Simulation summary

C6H4Cl2N2NiS (Pmma, #51) by HSE -> calculated bandgap energy 2.17 eV